We ran DD-RSH-CAM with spin-orbit coupling on Zn3InAlO6 (space group R3m) and found that its calculated Eg is 4.66 eV.
When the (001) surface of MnPd4Au3 (space group I4/mmm) is calculated with DFT (r2SCAN), the E_surf is 1.43 J/m^2.
When In5CuSe4S4 (space group No. 111) is calculated with Boltzmann equation in r²SCAN, the r2SCAN BTE coherent share of κ_lat at 300 K is 2.56 %, the lattice thermal conductivity anisotropy ratio κ_max/κ_min at 300 K (BTE, r2SCAN) is 1.28, the minimum over directions of the lattice thermal conductivity κl at 300 K from r2SCAN Boltzmann transport is 3.47 W m-1 K-1, the average frequency-normalised phonon linewidth at 300 K (Boltzmann transport, r2SCAN) is 1.56 % and the direction-averaged lattice contribution to the thermal conductivity at 300 K from Boltzmann transport theory at the r2SCAN level is 4.12 W m-1 K-1.
When Mg6SiO8 (space group No. 225) is calculated with DFT (r2SCAN), the BTE-calculated LTC along the a axis at 300 K using r2SCAN is 17.00 W m-1 K-1, the BTE-calculated b-direction phonon thermal conductivity κph at 300 K in r2SCAN is 17.00 W m-1 K-1, the κph ∥ c (300 K, BTE, r2SCAN) is 17.00 W m-1 K-1, the r2SCAN BTE mean free path Λ50 at 50% thermal conductivity accumulation at 300 K is 41.8 nm, the mean κ_lat at 300 K with no phonon–isotope scattering (r2SCAN phonon BTE) is 17.57 W m-1 K-1 and the four-phonon contribution to the total scattering rate of heat-carrying phonons at 300 K (BTE, r2SCAN) is 3.1 %.
When InScO3 (space group No. 185) (temperature: 300) is calculated with DFT-PBEsol, the PBEsol phonon thermal conductivity in the c direction at 300 K from the Boltzmann transport equation is 3.11 W m-1 K-1.
When BeMgS2 (space group No. 122) is calculated with Boltzmann equation in r²SCAN, the r2SCAN BTE coherent share of κ_lat at 300 K is 1.02 %, the lattice thermal conductivity anisotropy ratio κ_max/κ_min at 300 K (BTE, r2SCAN) is 1.19, the minimum over directions of the lattice thermal conductivity κl at 300 K from r2SCAN Boltzmann transport is 21.43 W m-1 K-1, the average frequency-normalised phonon linewidth at 300 K (Boltzmann transport, r2SCAN) is 0.59 % and the r²SCAN-calculated mean κph at 300 K is 24.2 W m-1 K-1.
When CuGaSeS (space group I212121) is calculated with r²SCAN's bands fitted to HSE06's (with spin-orbit coupling), the SOC-included HSE06 gap of the input bands is 1.72 eV.
We ran r²SCAN+rVV10 on TiLaTlO4 (space group No. 129) and found that its theoretical density is 7.27 g cm⁻³, its signed distance to the hull of all other phases (positive above) is 28 meV/atom and its cohesive energy Ec is 6.30 eV per atom.
We ran hybrid DFT (HSE06) on double perovskite WMgLaNaO6 (space group No. 12) and found that its calculated lowest direct bandgap is 4.70 eV.
We ran DFT (r2SCAN) on the (100) surface plane of SnCdNa2S4 (space group No. 82) and found that its E_vac − E_VBM is 6.12 eV.
We ran DFT (r2SCAN) on ordered Cd0.75Zn0.25S (space group No. 121) and found that its total magnetic moment per atom is 0.00 μB per atom.
We ran AMSET without the carriers' screening of phonons (r²SCAN's bands fitted to HSE06's, with spin-orbit coupling) on Ga2GeTe (space group No. 122) and found that its thermoelectric power from AMSET for 10¹⁹ holes/cm³ at 900 K is 397 μV/K, its 1/τ_POP (holes, pure crystal, 900 K) is 43.7 per ps, its POP share of the total hole scattering rate at 900 K (pure crystal) is 82 % and its AMSET electrical conductivity at 900 K for a hole concentration of 10¹⁹ cm⁻³ is 103 S/cm.
We ran r²SCAN+rVV10 for the defects, against the other code's G0W0 band edges on chalcopyrite MgSiP2 (space group I-42d) and found that its p-type pinning level above the G0W0 valence band edge is 0.72 eV and its n-type doping limit below the G0W0 CBM is -0.54 eV.
When HgAg2SiSe4 (space group No. 121) is calculated with DFT (r2SCAN), the e-ph coupling parameter for 0.1 doped holes per atom using the r²SCAN functional is 0.79, the r2SCAN logarithmically averaged phonon energy ħω_log at a doping of 0.1 holes per atom is 5.5 meV, the superconducting critical temperature Tc at a hole doping of 0.1 per atom (anisotropic theory, r2SCAN) is 2.8 K and the superconducting Tc at 0.1 holes/atom (r2SCAN) is 2.5 K.
We ran DFT (r2SCAN) on the (012) surface of Mg3Ag2Ga9 (space group Immm) (remark: perhaps lowered by a distortion) and found that its E_surf is 0.70 J/m^2.
When the (20-3) surface plane of Ni5Mg2B4 (space group No. 12) (spin-paired calculation) is calculated with DFT (r2SCAN) (remark: perhaps lowered by a distortion), the E_surf is 1.49 J/m^2.
We ran DFT (r2SCAN) on Fe7Ni2 (space group C2/m) and found that its V/N is 11.6 Å³ per atom.
We ran r²SCAN with the coupling to phonons on InHf3C2 MAX phase and found that its electronic heat capacity coefficient γel (r2SCAN functional) is 4.07 mJ/(mol K²).
We ran DFT (r2SCAN) on Au8GeS6 (space group No. 33) and found that its V/N is 23.3 Å³ per atom.
When SnCuLi2 (space group No. 216) is calculated with DFT (r2SCAN), the compression modulus is 58 GPa.
We ran DFT (r2SCAN) on GaZr3O (space group No. 63) and found that its total magnetic moment per atom is 0.00 μB per atom.
We ran DFT (r2SCAN) on the (101) surface plane of MgAg2SiTe4 (space group No. 121) and found that its E_surf is 0.29 J/m^2.
We ran Boltzmann equation in r²SCAN+rVV10, with Bi's mass set to 70 on BiGa2P (space group No. 122) (temperature: 300, mass of: Bi, mass: 70.0) and found that its coherence fraction κC/(κP + κC) at 300 K from r2SCAN BTE calculations with one element's mass modified is 1.00 %, its r2SCAN BTE 4ph share of heat-carrying phonon scattering at T = 300 K with mass substitution on one element is 12.0 %, its Λ50 at 300 K (phonon BTE, r2SCAN, mass of one element changed) is 402.8 nm, its r2SCAN phonon thermal conductivity in the a direction at 300 K from Boltzmann transport theory with one element's mass artificially altered is 20.22 W m-1 K-1, its b-axis lattice thermal conductivity at 300 K (BTE, r2SCAN) with the atomic mass of one element changed is 20.22 W m-1 K-1 and its κph ∥ c (300 K, phonon BTE, DFT-r2SCAN, modified mass for one element) is 18.95 W m-1 K-1.
When the (11-20) surface plane of AlInCd3O6 (space group No. 160) is calculated with DFT (r2SCAN), the E_vac − E_VBM is 5.44 eV.
We ran r²SCAN+rVV10 on Al2Ag2Te3Se (space group No. 5) (remark: with a line 81% as strong at 288 cm⁻¹) and found that its position of the strongest infrared absorption line is 327 1/cm.
We ran r²SCAN+rVV10 on Hf3ZrN (space group Cm) and found that its theoretical density is 11.42 g cm⁻³, its signed distance to the hull of all other phases (positive above) is 41 meV/atom, its cohesive energy Ec is 7.00 eV per atom and its density of states at the Fermi level is 0.30 per eV per atom.
When Hf3Si (space group No. 63) is calculated with DFT (r2SCAN), the enthalpy of formation is -0.51 eV per atom.
When Au6Sr2Ge3 (space group No. 189) is calculated with DFT (r2SCAN), the calculated Eg is 0.00 eV.
When SnMn2CdO6 (space group No. 146) is calculated with hybrid DFT (HSE06), the calculated Eg is 1.33 eV.
When Zn2Tb5Sb (space group No. 140) is calculated with DFT (r2SCAN) (remark: 4f moments left out; the magnetic order is undecided), the largest site-resolved magnetic moment is 0.06 μB, the saturation magnetic polarisation Js is 0.02 T and the magnitude of the spin polarization at the Fermi level is 26 %.
When TiTlSbO6 (space group No. 149) is calculated with DFT (r2SCAN), the theoretical density is 7.07 g cm⁻³, the signed distance to the hull of all other phases (positive above) is 31 meV/atom and the cohesive energy Ec is 4.84 eV per atom.
We ran DFT (r2SCAN) on SmAg2Ge2 (space group I4/mmm) and found that its V/N is 20.0 Å³ per atom.